DFT results

When a surface O atom (bonded to H and Si, and to Si of the adsorbate; donating an H bond to O; 0.1 Å above the adsorbate-free surface's top heavy atom) beside intact adsorbed SiCl2 on α-SiO2(0001) (quartz) with 9.7 geminal Si–OH groups per nm² (θ = 0.70 nm⁻²) is calculated with r2SCAN ΔSCF on r2SCAN+rVV10 geometries (remark: its lab check passed, but had no case like this), the O 1s binding energy (referenced to the vacuum level of the adsorbate-free surface, calibrated to one measured line) is 539.17 eV, the O 1s relative binding energy (substrate line set to zero) is 1.16 eV, the O 1s XPS shift due to initial-state effects, measured from the substrate's own peak is 1.31 eV and the final-state relaxation term in BE(O 1s) − BE(substrate O 1s) is -0.15 eV.